Relaxed structures from a DFT study of Fe on Cd's site in Mg3CdTe4 (P-43m)

They can include metastable forms and reference structures, such as a clean host or a free molecule. Learned potentials proposed many of the starting structures, and made any amorphous part.

A periodic cell (Cd5FeMg18Te24, charge -1, net moment 3 μB), relaxed in DD-RSH-CAM:
48
Lattice="6.4584 -6.4584 6.4584 6.4584 -6.4584 -6.4584 6.4584 12.9167 0" pbc="T T T"
Fe 12.916 6.457 -6.455
Te 8.034 -4.881 -4.88
Te 11.335 4.883 -4.88
Te 11.276 -1.641 -4.831
Te 8.094 1.643 -4.831
Mg 9.64 -6.435 -3.27
Mg 6.481 -3.273 -3.273
Mg 12.888 3.274 -3.273
Mg 9.73 6.438 -3.27
Mg 12.911 -3.227 -3.228
Mg 9.686 0.002 -3.235
Mg 6.457 3.228 -3.228
Te 8.091 -1.644 -1.651
Te 4.813 -4.811 -1.635
Te 11.268 -4.825 -1.645
Te 1.578 -1.577 -1.57
Te 14.556 -1.642 -1.641
Te 4.816 1.642 -1.638
Te 11.281 1.644 -1.649
Te 17.794 1.577 -1.568
Te 8.103 4.825 -1.648
Te 14.559 4.812 -1.637
Mg 9.722 -9.719 -0.03
Cd 6.457 -6.459 -0.007
Cd 12.902 -6.47 0
Mg 9.679 -3.233 0
Mg 16.184 -3.188 0.035
Cd 6.438 -0.022 -0.004
Cd 12.937 0.02 -0.004
Mg 3.186 3.188 0.036
Mg 9.692 3.234 -0.001
Cd 6.471 6.467 0
Mg 9.649 9.72 -0.03
Te 11.267 -8.093 1.65
Te 8.096 -4.818 1.646
Te 11.28 -1.63 1.63
Te 8.09 1.633 1.63
Te 11.274 4.82 1.645
Te 8.102 8.095 1.649
Te 4.816 -1.651 1.651
Te 14.553 1.653 1.65
Mg 9.686 0.002 3.238
Mg 9.645 -6.496 3.27
Mg 6.416 -3.271 3.272
Mg 12.952 3.272 3.271
Mg 9.725 6.5 3.269
Te 8.096 -1.642 4.821
Te 11.276 1.642 4.823
